Computed values

Task: estimate the PBEsol result for S substituting for Si at the Σ3 (112)[1-10] symmetric tilt grain boundary in fluorite CoSi2 (solute coverage 0.96 atoms/nm²) (remark: not checked against measurements).
Answer: segregation energy from the same sort of site in bulk CoSi2 (negative if bound) at the most stable site -0.24 eV